C_i at the Σ9(114)[1-10] STGB in bcc Mo, 0.21 nm² of boundary per C atom, tensile test along the boundary normal at T = 0 K, in-plane lattice constants held fixed, 36-site bicrystal, shortest in-plane dimension 4.5 Å, boundary separation 14 Å
functional: RPBE
remark: not checked against measurements
segregation-induced change in ideal GB tensile strength relative to the clean GB: 36.6 %

Sb in place of Cu at a Σ5 symmetric tilt grain boundary in FCC Cu (boundary plane (210), tilt axis [001]), 0.14 nm² of boundary per Sb atom, tensile test along the boundary normal at T = 0 K, in-plane lattice constants held fixed, 30-site bicrystal, shortest in-plane dimension 3.6 Å, boundary separation 12 Å
functional: RPBE
remark: not checked against measurements
segregation-induced change in ideal GB tensile strength relative to the clean GB: -24.8 %

B_i at the Σ9(114)[1-10] STGB in bcc W, 0.21 nm² of boundary per B atom, tensile test along the boundary normal at T = 0 K, in-plane lattice constants held fixed, 34-site bicrystal, shortest in-plane dimension 4.5 Å, boundary separation 13 Å
functional: GGA-PBEsol
remark: not checked against measurements
segregation-induced change in ideal GB tensile strength relative to the clean GB: 31.8 %